We ran r2SCAN meta-GGA on a neutral H interstitial in Pb4SnS4Se in C2/m (30-atom cell) and found that its maximum displacement of a host atom from its unrelaxed position is 0.404 Å.
When the point defect Oᵢ⁰ in WC-type ZrSe (supercell size: 54 atoms) is calculated with r2SCAN meta-GGA, the maximum displacement of a host atom from its unrelaxed position is 0.113 Å.
When the point defect Hᵢ⁰ in rhombohedral CsNa₂Bi in #166 (supercell size: 32 atoms) is calculated with r2SCAN meta-GGA, the maximum displacement of a host atom from its unrelaxed position is 1.023 Å.
When the point defect Heᵢ⁰ in rhombohedral K₃Cu₃P₂ in #166 (supercell size: 32 atoms) is calculated with r2SCAN meta-GGA, the maximum displacement of a host atom from its unrelaxed position is 0.603 Å.